With HSE06, we obtain for Sn5Ge4C3 [Cm] a formation energy of 0.6 eV per atom.
Calculations on RbKHgP [P6_3mc] with PET-OMat-S (machine-learned potential) yield a formation energy of -0.1 eV per atom.
Calculations on ordered SnS0.5Se1.5 [Pmn2_1] with r2SCAN (remark: doubtful: it includes the strain energy of another functional's geometry) yield a formation energy of -0.4 eV per atom.
With N12, we obtain for Li2AlRhO4 [P2/m] (remark: doubtful: it includes the strain energy of another functional's geometry) a formation energy of -1.9 eV per atom.
Calculations on RbAg2RhF6 [R-3] with LDA (remark: doubtful: it includes the strain energy of another functional's geometry) yield a formation energy of -1.6 eV per atom.
Calculations on Zn3AlO4 [I-42m] with HSE06 (remark: doubtful: it includes the strain energy of another functional's geometry) yield a formation energy of -1.8 eV per atom.
With rVV10, we obtain for GeCrTe3 [R-3] a formation energy of -0.1 eV per atom.
With MACE-MPA-0 (machine-learned potential), we obtain for Hf2RhAu3 [P4mm] a formation energy of -0.7 eV per atom.
With PET-OMat-S (machine-learned potential), we obtain for ordered Ge0.9Si0.1 [R3m] a formation energy of 0.0 eV per atom.
Calculations on Ca3Ga3Si2TaO14 [P321] with r2SCAN yield a formation energy of -2.9 eV per atom.
Calculations on ordered Ba0.375Sr0.625Si2 [Pm] with PET-OMAD-S (machine-learned potential) yield a formation energy of -0.3 eV per atom.
With HSE06, we obtain for Ni2CuGa [I-4m2] (remark: doubtful: it includes the strain energy of another functional's geometry) a formation energy of -0.2 eV per atom.